According to ωB97M-V//ωB97X-D3(BJ), dissociative electron attachment to gas-phase Mn(CF₃)(CO)₄ forming CF₃⁻ and Mn(CO)₄ (remark: not checked against measurements; a ground state's spin is unsure) has a thermodynamic energy threshold E_thr at 0 K of 1.16 eV.
At the r2SCAN-D4//ωB97X-D3(BJ) level, the gas-phase ion-pair formation e⁻ + Pd(OH)(Me-amd) → Pd(OH)⁻ + Me-amd⁺ (rearranged) + e⁻ (Me-amd: N,N'-dimethylacetamidinato) (remark: not checked against measurements) shows a thermodynamic energy threshold E_thr at 0 K of 9.79 eV.
According to ωB97M-V//ωB97X-D3(BJ), the gas-phase dissociative ionization e⁻ + AsMe2(OtBu) → AsMe2 + OtBu⁺ (rearranged) + 2 e⁻ (remark: not checked against measurements) has a thermodynamic energy threshold E_thr at 0 K of 8.94 eV.
At the r2SCAN-D4//ωB97X-D3(BJ) level, the gas-phase ion-pair formation e⁻ + S(OtBu)2 → S(OtBu)⁻ + OtBu⁺ (rearranged) + e⁻ (remark: not checked against measurements) shows a thermodynamic energy threshold E_thr at 0 K of 7.02 eV.
At the ωB97M-V//ωB97X-D3(BJ) level, the gas-phase dissociative electron attachment e⁻ + NbO(OH)(OiPr)2 → NbO(OiPr)2⁻ + OH (remark: not checked against measurements) shows a thermodynamic energy threshold E_thr at 0 K of 4.17 eV.
According to B2GP-PLYP-D3(BJ)//ωB97X-D3(BJ), the gas-phase dissociative electron attachment e⁻ + AlMe3(PH3) → AlMe2(PH3)⁻ (as loosely held pieces) + CH3 (remark: not checked against measurements) has a thermodynamic energy threshold E_thr at 0 K of 2.98 eV.
According to CCSD(T)//ωB97X-D3(BJ), the gas-phase dissociative electron attachment e⁻ + SbMe2(OSiMe3) → SbMe2⁻ + OSiMe3 (remark: not checked against measurements) has a thermodynamic energy threshold E_thr at 0 K of 2.94 eV.
At the CCSD(T)//ωB97X-D3(BJ) level, the gas-phase ion-pair formation e⁻ + SbMe2(OiPr) → SbMe(OiPr)⁺ + CH3⁻ + e⁻ (remark: not checked against measurements) shows a thermodynamic energy threshold E_thr at 0 K of 9.47 eV.